a-ZrO2 with an Ir3Mo overlayer by r2SCAN with HSE06 band edges (remark: a learned potential made the glass; doubtful) -> Φ_Bp 3.26 eV
a-HfSiO4 with a HfPt overlayer by r2SCAN with HSE06 band edges (remark: a learned potential made the glass; doubtful) -> Φ_Bp 4.666 eV
crystalline Ti3MoC4 on amorphous ZrO2 with 4.5 O/nm² between them by r2SCAN with HSE06 band edges (remark: a learned potential made the glass; doubtful) -> Φ_Bp 4.153 eV
a-ZrO2 with a crystalline Nb3Ta overlayer by r2SCAN with HSE06 band edges (remark: a learned potential made the glass; doubtful) -> Φ_Bp 4.098 eV
crystalline NiRu on amorphous ZrO2 with 7 O/nm² between them by r2SCAN with HSE06 band edges (remark: a learned potential made the glass; doubtful) -> Φ_Bp 2.511 eV
a-HfO2 with a crystalline Ti3HfN4 overlayer, with 2 O/nm² at the interface by r2SCAN with HSE06 band edges (remark: a learned potential made the glass; doubtful) -> Φ_Bp 3.963 eV
amorphous Sc0.6Ca0.4O1.3 on 4H-SiC by r2SCAN with hybrid band edges (remark: a learned potential made the glass) -> valence band offset (barrier for holes) 2.098 eV
amorphous Ba0.7Nb0.3O1.45 on 4H-SiC by r2SCAN with hybrid band edges (remark: a learned potential made the glass) -> valence band offset (barrier for holes) 1.964 eV